First-principles data

orthorhombic BiMg2O2(PO4) (space group Pnma); DFT (r2SCAN); n(Bi 6s) per atom summed over filled states 1.7; normalized first moment of the occupied Bi 6s projected density of states about the VBM -7.70 eV; n(Bi 6p) per atom summed over filled states 1.4; normalized first moment of the occupied Bi 6p projected density of states about the VBM -2.82 eV; n(P 3p) per atom summed over filled states 1.0; normalized first moment of the occupied P 3p projected density of states about the VBM -5.16 eV
monoclinic lithium lead thorium telluride Li2PbThTe4 (space group P2/m); r2SCAN+rVV10; shortest Li–Te bond length 3.02 angstrom; shortest Th–Te bond length 3.10 angstrom; shortest Pb–Te bond length 3.20 angstrom
inverse Heusler Mn2RhGa; DFT (r2SCAN); enthalpy of formation -0.43 eV/atom
monoclinic Zn3AsI2Cl (space group Pm); hybrid DFT (HSE06); theoretical E_g 2.10 eV
CsFeVSe3 (space group P21/m); DFT (r2SCAN); Fe atomic magnetic moment μ(Fe) 3.29 μB; V atomic magnetic moment μ(V) -1.80 μB
monoclinic barium palladium antimonide Ba3Pd2Sb4 (space group C2/m); r2SCAN+rVV10; (ρλ)_max (worst transport axis) 75.8 ×10⁻¹⁶ Ω m²
BaEuAg2 (space group Pmn21), 151Eu Mössbauer spectrum; DFT (r2SCAN); Eu Mössbauer isomer shift with respect to EuF3 -7.4 mm/s; quadrupole coupling eQV_zz at the Eu site 8.71 mm/s; principal component of the electric field gradient at the europium site 6.93 ×10²¹ V/m²; quadrupole asymmetry parameter for europium 0.50
monoclinic palladium zinc antimonide Pd3ZnSb (space group P2_1/m); DFT (r2SCAN); R(450 nm) 47 %; R(550 nm) 51 %; R(633 nm) 56 %; R(650 nm) 57 %
tetragonal scandium gallium germanide ScGa2Ge (space group P4/mmm); DFT (r2SCAN); shortest Ga–Ga distance 2.83 angstrom; shortest Sc–Ge bond length 2.83 angstrom
hexagonal TiPtZn intermetallic (space group P6_3/mmc); DFT (r2SCAN); small-sphere absorption in water over the 400–700 nm range 15 μm²/μm³; small-sphere absorption in water over the 700–1350 nm range 4.2 μm²/μm³
rhombohedral calcium magnesium neptunium oxide CaMg2NpO6 (space group R3); DFT (r2SCAN); cell volume per atom 12.4 Å3/atom
cubic PaRu3 intermetallic (space group Pm-3m); DFT (r2SCAN); L* value 84; CIELAB a* 0.00; b* 17; chroma (C*_ab) 17
tetragonal TiCoPt6 intermetallic (space group P4/mmm); DFT (r2SCAN); average volume of titanium atoms by Bader partitioning 8.6 Å^3; average volume of cobalt atoms by Bader partitioning 10.0 Å^3; average volume of platinum atoms by Bader partitioning 16.6 Å^3
orthorhombic YZr5 intermetallic (space group Amm2); DFT (r2SCAN) (remark: metallic, and in good metals electrons carry most of the heat); Pugh's ratio B/G 1.89; compressional wave velocity 4.78 km/s; transverse elastic wave velocity v_t 2.66 km/s; average sound velocity 2.96 km/s; T_D 303 K; minimal lattice thermal conductivity (k_min) 0.66 W m-1 K-1
orthorhombic La2AlSn intermetallic (space group Amm2); DFT (r2SCAN); principal component of the electric field gradient at the aluminum site 1.63 ×10²¹ V/m²; quadrupole asymmetry parameter for aluminum 0.92; absolute value of the nuclear quadrupole coupling constant of aluminum 5.77 MHz; Al NQR frequency ν_NQR (highest line) 1.55 MHz; principal component of the electric field gradient at the tin site -7.35 ×10²¹ V/m²; quadrupole asymmetry parameter for tin 0.73
tetragonal lanthanum nickel rhodium antimonide La2Ni3RhSb4 (space group P-4m2); DFT (r2SCAN); average volume of lanthanum atoms by Bader partitioning 22.1 Å^3; average volume of nickel atoms by Bader partitioning 15.4 Å^3; average volume of rhodium atoms by Bader partitioning 20.4 Å^3; average volume of antimony atoms by Bader partitioning 23.9 Å^3
LiAgMnCl4 (space group Imma); r2SCAN+U; net spin moment 0.00 μB/atom
tetragonal rubidium mercury oxide Rb2HgO2 (space group I4/mmm); DFT (r2SCAN); bulk modulus B 29 GPa
monoclinic La4RhIrAu2 intermetallic (space group P2/m); DFT (r2SCAN) (remark: metallic, and in good metals electrons carry most of the heat); Pugh's ratio B/G 2.63; compressional wave velocity 3.22 km/s; transverse elastic wave velocity v_t 1.62 km/s; average sound velocity 1.82 km/s; T_D 178 K; minimal lattice thermal conductivity (k_min) 0.39 W m-1 K-1
tetragonal TiCr2Ni9 intermetallic (space group P4/mmm); DFT (r2SCAN); mean interband ε″ (800–2500 nm) 49
hexagonal EuYSi4N7 (space group P6_3mc); DFT (r2SCAN); principal component of the electric field gradient at the europium site 0.47 ×10²¹ V/m²; quadrupole asymmetry parameter for europium 0.00; absolute value of the nuclear quadrupole coupling constant of europium 10.3 MHz; Eu NQR frequency ν_NQR (highest line) 3.09 MHz; principal component of the electric field gradient at the yttrium site -1.57 ×10²¹ V/m²; quadrupole asymmetry parameter for yttrium 0.00
tetragonal CaRuIrGa2 intermetallic (space group P4/nmm); DFT (r2SCAN); density of states at the Fermi level 0.45 per eV per atom
Ag6ZnGa8 (space group R-3); DFT (r2SCAN); Ag 4d contribution to N(E_F) in states per eV per Ag atom 0.049; Zn 3d contribution to N(E_F) in states per eV per Zn atom 0.003; Ga 4s contribution to N(E_F) in states per eV per Ga atom 0.10; Ga 4p contribution to N(E_F) in states per eV per Ga atom 0.28
orthorhombic ThPoSe (space group Pnma); r2SCAN+rVV10; D(E_F) with spin-orbit interaction 0.06 per eV per atom